Compound	Space group	Functional	Result	expt.
U4Hf5P10	P-1, no. 2	r2SCAN meta-GGA	density 9.09 g/cm³; cohesive energy 5.94 eV/atom; states at Fermi level 0.373 per eV per atom	-
Hf2ZrN4	Cmcm, no. 63	r2SCAN meta-GGA	density 9.99 g/cm³; cohesive energy 7.22 eV/atom	-
Zr7Ga4C5	P-3m1, no. 164	r2SCAN meta-GGA	density 6.52 g/cm³; energy above competing phases 76 meV/atom; cohesive energy 6.37 eV/atom; states at Fermi level 0.22 per eV per atom	-
Al2WO6	P321, no. 150	r2SCAN meta-GGA	density 6.46 g/cm³; energy above competing phases 72 meV/atom; cohesive energy 6.37 eV/atom	-
wurtzite GaP	P63mc	DFT (PBEsol)	density 4.16 g/cm³; energy above competing phases 8 meV/atom	GaP (zinc blende, F-43m): density = 4.138 g/cm³
LaNi2SbP	P4/nmm, no. 129	r2SCAN meta-GGA	density 7.57 g/cm³; energy above competing phases 53 meV/atom; cohesive energy 4.74 eV/atom; states at Fermi level 0.39 per eV per atom	-
PaSnGe	Cmcm, no. 63	r2SCAN meta-GGA	density 9.82 g/cm³; energy above competing phases 18 meV/atom; cohesive energy 4.89 eV/atom; states at Fermi level 0.71 per eV per atom	-
TaMoAu	C2/m	r2SCAN meta-GGA	density 15.48 g/cm³; energy above competing phases 87 meV/atom; cohesive energy 5.73 eV/atom; states at Fermi level 0.45 per eV per atom	-
Mn8Fe3H22	P-43m, no. 215	r2SCAN meta-GGA	density 4.41 g/cm³; energy above competing phases 49 meV/atom; cohesive energy 2.81 eV/atom	-
ZnFe3N4	P-43m, no. 215	r2SCAN meta-GGA	density 5.48 g/cm³; energy above competing phases 68 meV/atom; cohesive energy 4.38 eV/atom; states at Fermi level 0.34 per eV per atom	-
Zr3NiCu4	P4/mmm, no. 123	r2SCAN meta-GGA	density 7.81 g/cm³; energy above competing phases 92 meV/atom; cohesive energy 4.82 eV/atom; states at Fermi level 0.46 per eV per atom	-
Ti3H	R3m, no. 160	r2SCAN meta-GGA	density 4.42 g/cm³; energy above competing phases 45 meV/atom; cohesive energy 4.26 eV/atom; states at Fermi level 0.69 per eV per atom	-
cesium nitrate (CsNO3)	R-3c, no. 167	r2SCAN+rVV10	density 2.89 g/cm³; energy above competing phases 72 meV/atom; cohesive energy 3.89 eV/atom	CsNO3 (P31): density = 3.69 g/cm³ (298 K)
KTiW3Si8N16	P-6m2, no. 187	r2SCAN meta-GGA	density 5.14 g/cm³; energy above competing phases 15 meV/atom; cohesive energy 6.10 eV/atom; states at Fermi level 0.14 per eV per atom	-
Ba3Zr8N12	P-3m1, no. 164	r2SCAN meta-GGA	density 6.32 g/cm³; cohesive energy 6.41 eV/atom; states at Fermi level 0.17 per eV per atom	-
NiIrP6	Pmmn, no. 59	r2SCAN meta-GGA	density 5.80 g/cm³; energy above competing phases 27 meV/atom; cohesive energy 4.52 eV/atom; states at Fermi level 0.29 per eV per atom	-
Sc3Zr6Hg4B16	P3m1, no. 156	r2SCAN meta-GGA	density 7.57 g/cm³; energy above competing phases 19 meV/atom; cohesive energy 5.95 eV/atom; states at Fermi level 0.21 per eV per atom	-
PbMgIn4Te4I4	P3m1	r2SCAN+rVV10	density 5.51 g/cm³	-
ScGaO3	C2/m, no. 12	r2SCAN meta-GGA	density 4.58 g/cm³; energy above competing phases 1 meV/atom; cohesive energy 6.02 eV/atom	-
LaDyO2Cl2	P4/nmm, no. 129	r2SCAN+rVV10	density 6.26 g/cm³; energy above competing phases 19 meV/atom	-
Hf2TiO6	Pbcn, no. 60	r2SCAN+U	density 8.06 g/cm³; energy above competing phases 21 meV/atom	-
TiGe2O4	P42/mbc, no. 135	r2SCAN meta-GGA	density 4.42 g/cm³; energy above competing phases 89 meV/atom; cohesive energy 5.52 eV/atom	-
Ta36AgSi17C18	P-6m2, no. 187	r2SCAN meta-GGA	density 12.25 g/cm³; cohesive energy 7.57 eV/atom; states at Fermi level 0.293 per eV per atom	-
GdSc22TiTe12S24	Pm, no. 6	r2SCAN+rVV10	density 3.88 g/cm³; energy above competing phases 39 meV/atom; cohesive energy 5.33 eV/atom	-